compound; space group; system; functional; remark; result
wet-etch step in which HF in water breaks the Hf-O bond of the HfO2 cluster model Hf(OH)3-OHf(OH)3; -; with 4 more explicit water molecules and 1 mol dm⁻³ etchant, entering group attaches to the metal first, not the most favourable route found; ωB97M-V/SMD//B3LYP-D4; "this method missed its lab check; the metal has fewer neighbors than in many solids, so may react far more easily than its film; the metal may hold too few waters; ωB97M-V's barriers on metals are below measured ones; forms with a further bridge, which can be much lower, were left out"; Δ‡G at 25 °C (greatest increase from the reactants or any preceding local minimum) 56.1 kJ mol⁻¹
vitreous AlN; -; reaction Al-N + H2S → Al-SH + H-N of one molecule with one Al-N bond, at one representative 1.9 Å Al–N bond, attacked Al coordinated by 4 N, leaving N by 4 Al at 112°, 116° and 121° to that bond; PBE0-D3(BJ) on r2SCAN+rVV10 geometries; a learned potential made the glass; theoretical E_LUMO − E_HOMO at Γ for the starting cell without the molecule 4.45 eV
zinc-blende gallium monoarsenide; -; silicon replacing arsenic next to the gallium vacancy (SiAs–VGa), spin-polarized, total moment 0 μB at charge state -2 and 1 μB at charge state -3; HISS; "the pair isn't bound at some charges; this method missed its lab check"; "(−3/−2) level relative to the valence band maximum 1.34 eV; (−3/−2) level's depth below the conduction band minimum 0.38 eV"
Al–N bond cleavage in Al(OH)F(H2O)-NHAl(OH)2(H2O) (a cluster model of AlN) by OH⁻ in aqueous solution; -; 1 M etchant, +3 explicit H2O, hydrolytic cleavage; ωB97M-V/C-PCM//B3LYP-D4; "this method missed its lab check; the change with temperature is unreliable; the metal has fewer neighbors than in many solids, so may react far more easily than its film; the metal may hold too few waters; ωB97M-V's barriers on metals are below measured ones; forms with a further bridge, which can be much lower, were left out"; log10 of the Eyring rate constant per bond (s⁻¹) at 80 °C and 1 M etchant 7.6
α-cristobalite SiO2(101) slab with single (Q3) silanols at a coverage of 4.9 nm⁻²; -; "C atom (in a molecule with no bond to the surface; bonded to H, 2 C and Zr; one of 5 alike) of intact adsorbed ZrCp(NMe2)3, surface coverage 0.61 nm⁻²"; PBEsol ΔSCF on r2SCAN+rVV10 geometries; "not checked against measurements; at best metastable, as a reacted form is lower"; core-level C 1s binding-energy shift relative to C bonded to H, 2 C and Zr in gaseous ZrCp(NMe2)3 0.39 eV
rutile TiO2 with 2 Sc for Ti and 1 O vacancy in 8 formula units; -; lowest arrangement found, (110) film clamped to the lattice of IrO2, space group Imm2, the ideal rutile cell's axes a ≤ b; GGA-PBEsol; "not checked against measurements; for one orientation of the dopants; the film keeps a shear from its dopants' order; undoped rutile TiO2 comes out much too soft; includes local shifts around the defects"; ionic contribution to the polarization based on formal charges 12.5 μC cm⁻²
InGaZnO4 quenched into the amorphous state at 3 K ps⁻¹; -; "In atom (bonded to 6 O; to 5 O without the defect; 3.68 Å from the defect) at an O vacancy (charge +2; the missing O was bonded to 3 Ga; nearest metals Ga at 1.6 Å, Ga at 2.1 Å, Ga at 2.7 Å, Ga at 2.7 Å and In at 3.2 Å)"; LAK on r2SCAN geometries; "such values missed their lab check, which had only other elements; a learned potential made the glass; includes a lasting rearrangement of the glass"; indium-115 quadrupolar coupling C_Q -190 MHz
lattice diffusion of O in fcc Au; -; -; r²SCAN; this method missed its lab check; "substitutional O energy relative to the most stable O site there 0.04 eV; ΔE(O_i) relative to the most stable O state there 0.00 eV"
the gas-phase ion-pair formation e⁻ + Hdmap → CH3CH(CH2)OH⁻ + NMe2⁺ (rearranged) + e⁻; -; parent molecule: 1-dimethylamino-2-propanol; PBE0-D3(BJ)//ωB97X-D3(BJ); not checked against measurements; 0 K thermochemical threshold energy 8.68 eV
vitreous Si4O5N2; -; reaction Si-O + HBr → Si-Br + H-O of one molecule with one Si-O bond, attack on Si bonded to 3 O and 1 N, cleaving one typical 1.66 Å bond to O that bridges 2 Si at 93°; r2SCAN+rVV10; "this method missed its lab check on reaction energies; a learned potential made the glass; the attacked bond doesn't fully break"; ΔE_rxn (vs. free molecule + empty glass, negative = favourable) 1.24 eV
alpha-aluminum(III) oxide; -; hafnium replacing aluminum next to silicon replacing aluminum (HfAl–SiAl), charge +1, spin 1/2, about C3 symmetry, nucleus: O with 4 Al at 1.86 to 1.98 Å, 4.95 Å from the atom with the most spin, mean of 3 alike; PBEsol on HSE06 geometries; this charge is never the stable one; "¹⁷O hyperfine coupling (Axx + Ayy + Azz)/3 -3.95 MHz; anisotropic part b of the ¹⁷O hyperfine interaction (A∥ = a_iso + 2b) -0.87 MHz; e²qQ/h for ¹⁷O 2.75 MHz; spin-up minus spin-down electron count in the atom's Voronoi cell 0.005 electrons"
ordered Hf0.5Zr0.5O2; Pc; silicon replacing hafnium next to strontium replacing hafnium (SiHf–SrHf), polar orthorhombic phase, Hf and Zr in alternate (001) planes, charge -1, spin 1/2, about C1 symmetry, nucleus: Zr with 7 O at 2.05 to 2.27 Å, 2.27 Å from the atom with the most spin; PBEsol on HSE06 geometries; "this charge is never the stable one; the isotropic part lacks core polarization"; ⁹¹Zr dipolar hyperfine term T (A∥ = a_iso + 2T) 0.28 MHz
hydroxylated wurtzite ZnO(10-10), with 3.0 terminal OH, 3.0 bridging OH and 3.0 H2O per nm²; -; "surface O atom (bonded to H and Zn, and to Al of the adsorbate; 0.2 Å above the adsorbate-free surface's top heavy atom) beside the adsorbed product of the step O-H* + AlMe2(OiPr) → O-AlMe(OiPr)* + CH4, coverage 0.75 per nm²"; r2SCAN on r2SCAN+rVV10 geometries; the product may have lower forms; "O Bader charge (ground state) -1.43 e; Bader charge on O in the core-hole state, including the charge of the hole -0.85 e"
amorphous indium-gallium oxide (1:5 In:Ga); -; In atom (bonded to 5 O at 2.01 to 2.23 Å), undefected host, quenched structure no. 5; r²SCAN; "such values missed their lab check, which had only other elements; a learned potential made the glass"; "indium-115 quadrupolar coupling C_Q -271 MHz; EFG asymmetry parameter η 0.69"
p(2×2) asymmetric-dimer reconstruction of clean Si(100); -; "Si atom (in Cl2Si; bonded to 2 Cl, and to 2 Si of the surface) of the adsorbed product of the step SiCl3* → SiCl2* + Cl* (earlier: Si2Cl6 dissociates at its bond to SiCl3; SiCl3 = trichlorosilyl), surface coverage 0.85 nm⁻²"; r2SCAN ΔSCF on r2SCAN+rVV10 geometries; "not checked against measurements; the product may have lower forms"; "ΔEB(Si 2p3/2) relative to Si coordinated by 3 Cl and one Si in Si2Cl6 gas -2.95 eV; initial-state contribution to the Si 2p3/2 core-level shift relative to Si bonded to 3 Cl and Si in gas-phase Si2Cl6 -0.64 eV; relaxation contribution to the Si 2p3/2 chemical shift, referenced to silicon bonded to 3 Cl and one Si in the free Si2Cl6 molecule -2.31 eV"
CC(O)CHC(O)O adsorbed on the Rh(100) surface; -; -; rev-vdW-DF2; this method missed its lab check; formation energy referenced to gas-phase CH4, H2O and H2 5.14 eV